DFT results

Compound, Case, Theory, Remark, Result
the reaction CHOH* → COH* + H* on Mo/N-terminated β-Mo2N(001), -, optB88-vdW//rev-vdW-DF2, not checked against measurements; the program warned about an electronic state, ΔrE for separately adsorbed species -0.41 eV
clean Co(0001) surface, "reaction Mo(NMe2)4 → Mo(NMe2)3* + NMe2* (Mo(NMe2)4 = tetrakis(dimethylamido)molybdenum), supercell area of 0.84 nm²", rev-vdW-DF2//r2SCAN+rVV10, not checked against measurements, reaction energy from the separated reactants to the adsorbed products -2.57 eV
amorphous SiO2 with 4.1 OH per nm², "reaction O-H* + SiH3(NiPr2) → O-SiH3* + HNiPr2 (SiH3(NiPr2) = (diisopropylamino)silane), 1.45 nm² cell", ωB97M-V//r2SCAN+rVV10, not checked against measurements; one patch of a glass that a learned potential made; the reference surface relaxed to a lower form; the slab has a lower form, reaction energy from the separated reactants to the adsorbed products -1.19 eV; reaction energy from the separated reactants to the separated products -0.69 eV; gaseous product desorption energy 0.50 eV
elementary step C2H5* + * → CH3* + CH2* on Cu(111), -, r2SCAN+rVV10//rev-vdW-DF2, not checked against measurements, ΔrE for separately adsorbed species 0.80 eV
reaction Ru(PhEt)* → Ru* + PhEt* on Ru(10-11), PhEt: ethylbenzene, optB88-vdW//rev-vdW-DF2, this method puts whole depositions too far uphill, ΔrE for separately adsorbed species -0.22 eV
reaction of adsorbed H2 with adsorbed O to form adsorbed OH and adsorbed H on molybdenum (321), -, rev-vdW-DF2, not checked against measurements, ΔrE for separately adsorbed species -0.31 eV
decomposition of adsorbed CH2CCH to adsorbed CH2C and adsorbed CH on Al/Rh-terminated RhAl(110), -, r2SCAN+rVV10//rev-vdW-DF2, not checked against measurements, ΔrE for separately adsorbed species 1.21 eV
reaction of adsorbed Ti(NH2)Br2 to give adsorbed Ti(HBr)(NH)Br on a slab of TiN(100) terminated by N/Ti, -, optB88-vdW//rev-vdW-DF2, this method puts whole depositions too far uphill, ΔrE for separately adsorbed species 2.39 eV
CH3N(CH2)CH3* dissociation to CH3N(CH2)CH2* + H* at the (111) surface of nickel, -, optB88-vdW//rev-vdW-DF2, not checked against measurements, ΔrE for separately adsorbed species 0.05 eV
"surface reaction AlH(CH3)2Cl_ads → Al(CH3)2Cl_ads + H_ads on Al3Sc(111), Al/Sc termination", -, rev-vdW-DF2, this method puts whole depositions too far uphill, ΔrE for separately adsorbed species -0.24 eV
CCHCCHC* decomposition to CCHC* and CHC* over the Si-terminated (210) facet of TiSi (lattice parameters ordered b < c < a), -, RPBE//rev-vdW-DF2, not checked against measurements, ΔrE for separately adsorbed species 0.44 eV
a-HfO2 (6.7 OH/nm²), "reaction [CH3S]* + Hf(NMe2)4 → NMe2* + [CH3S]Hf(NMe2)3 (Hf(NMe2)4 = tetrakis(dimethylamido)hafnium) at a full inhibitor layer of methanethiol (bound by MeSH + OH* → CH3S* + H2O; 3.3 per nm²), supercell area of 1.19 nm²", HSE06-D3(BJ)//r2SCAN+rVV10, not checked against measurements; one patch of a glass that a learned potential made, reaction energy from the separated reactants to the adsorbed products -1.09 eV